Computed values

ordered Hf₀.₄Ti₀.₆N (No. 71), under biaxial strain of +3% in the (010) plane | DFT-PBEsol | maximum first-shell bond length around hafnium: 2.298 Å | relative change in the (010) interplanar spacing: -1.008 %
Hf2ZrNbO8 (Pmm2), -2.4% biaxial strain in the (010) plane | DFT (LDA) (remark: doubtful) | maximum first-shell bond length around hafnium: 2.286 Å
HfWO4 (P21/c), -0.5% uniaxial strain along [010] | DFT (LDA) | maximum first-shell bond length around hafnium: 2.124 Å | mean transverse normal strain: 0.201 %
Li6Hf2O7 (C2/c), +1.2% uniaxial strain along [100] | DFT-PBE | maximum first-shell bond length around hafnium: 2.146 Å | mean transverse normal strain: -0.271 %
Hf₂SnGeO₈ (No. 71) | DFT-PBEsol | maximum first-shell bond length around hafnium: 2.086 Å
Hf₂Ti₂VSi₃ (No. 6), under biaxial strain of -1.5% in the (010) plane | DFT-PBE | maximum first-shell bond length around hafnium: 2.862 Å | relative change in the (010) interplanar spacing: 1.647 %
HfNb₅N₆ (No. 12), +0.75% axial strain in the [100] direction | DFT-PBE | maximum first-shell bond length around hafnium: 2.234 Å | mean transverse normal strain: -0.249 %
ordered Hf₀.₂₅Zr₀.₇₅O₂ (No. 25), under biaxial strain of -0.8% in the (100) plane | DFT-PBE | maximum first-shell bond length around hafnium: 2.078 Å | relative change in the (100) interplanar spacing: 0.639 %
HfNbGe₂Si₂ (No. 5), -1% axial strain in the [010] direction | DFT-PBE | maximum first-shell bond length around hafnium: 3.347 Å | mean transverse normal strain: 0.117 %
HfSn₃O₈ (No. 21) | DFT-r2SCAN | maximum first-shell bond length around hafnium: 2.110 Å
ordered Hf₀.₅Ti₀.₅Si₂ (No. 38), -1.5% axial strain in the [001] direction | DFT-PBE | maximum first-shell bond length around hafnium: 2.985 Å | mean transverse normal strain: 0.315 %
HfGe₂SiO₈ (No. 65), +3.6% axial strain in the [010] direction | DFT-PBEsol | maximum first-shell bond length around hafnium: 2.112 Å | mean transverse normal strain: -0.235 %
SrHfRu₄Si₄ (No. 12), under biaxial strain of -1.6% in the (010) plane | DFT-PBEsol | maximum first-shell bond length around hafnium: 3.440 Å | relative change in the (010) interplanar spacing: 1.461 %